r²SCAN run on TaZnGaAl [Pmmm] finished: B0 = 141 GPa
r²SCAN run on trigonal NaSc24Sb6N21(0001) [P-31m] finished: vacuum work function = 1.92 eV
RPBE run on tetragonal Mo5SiAs2 [I4/mcm], slab: large finished: RPBE adsorption energy of H = -0.64 eV, RPBE adsorption energy of N = -1.06 eV, ΔE_H* − ΔE_N* (RPBE) = 0.42 eV
r2SCAN+rVV10 run on cubic In3OTe [Pm-3m] finished: volume = 23.7 Å3/atom
PBEsol run on orthorhombic Ba3NTe(001) [Cmcm] finished: vacuum work function = 2.21 eV
r2SCAN+rVV10 run on orthorhombic Li2MgCl4(100) [Cmmm] finished: γ_surf = 0.35 J/m^2
r²SCAN run on orthorhombic YScGa2 [Cmcm] finished: modulus of elasticity in shear = 45 GPa, E-modulus = 112 GPa
HSE06 run on trigonal Li2SrO2 [P-3m1] finished: ΔHf = -2.17 eV atom⁻¹